With DFT-r2SCAN, we obtain for tetragonal VRhPtZn [P4mm] an interband ε2 (0.5 eV) of 62, an interband ε2 (0.75 eV) of 57, an interband ε2 (1 eV) of 48, an interband ε2 (1.25 eV) of 49, an interband ε2 (1.5 eV) of 36 and an interband ε2 (2 eV) of 30.
With DFT-r2SCAN, we obtain for tetragonal PtCuAu2 [P4/mmm] an interband ε2 (3 eV) of 11 and an interband ε2 (5 eV) of 5.3.
Calculations on tetragonal Ca2Ni4PdAs3 [P-4m2] with DFT-r2SCAN yield an interband ε2 (0.5 eV) of 50, an interband ε2 (0.75 eV) of 23, an interband ε2 (1 eV) of 20, an interband ε2 (1.25 eV) of 21, an interband ε2 (1.5 eV) of 20 and an interband ε2 (2 eV) of 15.
With DFT-r2SCAN, we obtain for monoclinic Ca3GaAl3 [C2/m] an interband ε2 (3 eV) of 11 and an interband ε2 (5 eV) of 4.8.